Calculations on Ge₂SnSiO₈ (space group Immm, No. 71) (-2.4% (010) biaxial strain, out-of-plane dimension fixed) with PBEsol yield an electron band mass of 0.30 m_0.
Calculations on HfTiO4 (space group Cm) with PBE (remark: doubtful) yield a direction-averaged hole mass mh (harmonic mean) of 7.993 m_0.